DFT results

* AlAs (space group F-43m), S on As's site at the As core of the 90° Shockley partial, Burgers vector 1/6⟨112⟩, line along ⟨110⟩, glide plane (111), core structure: glide set, with the double-period reconstruction, one defect per 16.1 Å of line: r2SCAN d_min(S–X) in bulk, X = any neighboring atom, charge state +1 2.47 angstrom, net charge on the sulfur atom from Löwdin population analysis, for the bulk defect with total charge +1 -0.24 e